DFT results

[WC] AgCl(11-20) surface in R3m, 6.3 Å film: ionization energy = 6.51 eV [lab value: AgCl (Fm-3m): ionisation energy 6 eV (photoemission threshold)]
[r2SCAN] RbBa2TaO5(100) surface in Immm, 6.1 Å film: specific surface energy = 0.82 J m-2
[rev-vdW-DF2] MoSi2-type Au2Al in I4/mmm, Fe-on-Al substitution, 1 in 9: density of states N(E) averaged over approximately EF ± 0.4 eV = 0.314 states/eV per atom, spin polarization near EF = -19.70 %, total spin magnetic moment of the cell = 3.403 Bohr magnetons, max. atomic spin moment ms = 3.005 Bohr magnetons
[r2SCAN] ZrNbN in P4/nmm, (101) surface, 9.1 Å film: theoretical band gap = 0.00 eV
[mBEEF] BaMgH4 in Cmcm, Bi-on-Mg substitution, 1 in 8: total spin magnetic moment of the cell = 0.999 Bohr magnetons, max. atomic spin moment ms = 0.324 Bohr magnetons
[r2SCAN] Ba4Mg4Bi2SbAsH4 in Pm (remark: doubtful): electron band mass = 0.51 m0
[HSE06] La6In2N, (111) surface slab, about 12 Å thick (on the ordered crystal's own axes), with Ga for the outermost In: workfunction = 2.98 eV
[LDA] ScMo2Al4(101) surface in I4/mmm, 16.5 Å film: theoretical band gap = 0.00 eV
[MACE-MPA-0 (machine-learned potential)] Hf3Ir5B2 in P4/mbm, Fe substituting for Ir (4-fold site), 1 in 20: substitution energy = 0.08 eV
[HSE06+D3(BJ)] NbS3-I in P-1, Pb-on-Nb substitution (site 1 of 2), 1 in 8 (remark: doubtful: it includes the strain energy of another functional's geometry): substitution energy = 4.23 eV
[PBEsol] Fe3Co5 in R-3m, Ga-on-Co substitution (next to 8 Co), 1 in 20: substitution energy = -1.10 eV
[r2SCAN] Au2CuSn in R3m, Zn substituting for Au (11-fold site), 6.25% Zn: lattice parameter a = 4.351 Å, unit-cell parameter c = 13.78 Å, average distance from the dopant site to its 11 nearest neighbors = 2.876 Å, change in cell volume per atom = -0.548 %
[PBEsol] Pt3Pd5 in R-3m, neutral Pt vacancy defect, 32-atom cell, Pt-rich: ΔEf = 1.61 eV
[HSE03] ZrCl in P-3m1, freestanding sheet, 1 layer: workfunction = 4.46 eV
[PBEsol] FePd2Ni5 in I4/mmm, neutral Pd vacancy, 32-atom cell: density of states N(E) averaged over approximately EF ± 0.4 eV = 1.105 states/eV per atom, spin polarization near EF = -48.25 %, total spin magnetic moment of the cell = 26.29 Bohr magnetons, max. atomic spin moment ms = 2.885 Bohr magnetons
[TASK] Ta3MoAsP3 in Amm2, vanadium-on-Mo substitution, 25% V: density of states N(E) averaged over approximately EF ± 0.4 eV = 0.291 states/eV per atom
[HSE06] Ti6V6MnCu2 in Fmmm: theoretical band gap = 0.00 eV
[mBEEF] PbHfO3 in Ima2, neutral O vacancy (2-fold site), 30-atom cell, from the pure elements (remark: doubtful: it includes the strain energy of another functional's geometry): ΔEf = 5.35 eV
[HISS] ScO2 in C2/m: theoretical band gap = 6.17 eV
[HISS] Ti4In3, (0001) surface slab, about 12 Å thick ({0001} on the underlying hexagonal axes): workfunction = 4.26 eV
[r2SCAN+rVV10] Rh4Cu5 in I4/mmm, Ni-on-Cu substitution (next to 4 Cu and 8 Rh), 1 in 15: density of states N(E) averaged over approximately EF ± 0.4 eV = 1.070 states/eV per atom
[HSE06] Mg4Ni5Sn6 in Cm: density of states N(E) averaged over approximately EF ± 0.4 eV = 0.354 states/eV per atom
[r2SCAN] stannite Cu2HgGeS4 in I-42m, B-on-Ge substitution, 1 in 4: lattice parameter a = 5.441 Å, unit-cell parameter c = 10.38 Å, average distance from the dopant site to its 4 nearest neighbors = 1.962 Å, change in cell volume per atom = -3.404 %
[optB88-vdW] CsSrBiBr6 in P312: electron band mass = 1.12 m0
[MACE-MPA-0 (machine-learned potential)] YbLu3O4Cl4 in Pm (remark: doubtful: it includes the strain energy of another functional's geometry): enthalpy of mixing ΔH_mix from the R-3m end members YbOCl and LuOCl = -38.61 meV/atom
[r2SCAN+rVV10] Sc2CoAl4Ge2 in I4/mmm, In-on-Ge substitution, 1 in 8: density of states N(E) averaged over approximately EF ± 0.4 eV = 0.287 states/eV per atom
[OFR2] FeIrMnGa in F-43m: theoretical band gap = 0.00 eV
[PBEsol] B2 SmRh: ΔHf = -0.44 eV per atom
[rVV10] NbSn3S8 in P2/m: compression modulus = 36 GPa
[PET-MAD-S 1.6 (machine-learned potential)] Mg2WRh3 in P4/mmm, Zn-on-Mg substitution, 1 in 8: substitution energy = -0.04 eV
[LDA] VMo2 in I4/mmm, neutral H interstitial, 27-atom cell, Mo-rich (remark: doubtful: it includes the strain energy of another functional's geometry): ΔEf = -0.31 eV
[HSE06] Nb8Fe2PdSb4 in C2: density of states N(E) averaged over approximately EF ± 0.4 eV = 0.420 states/eV per atom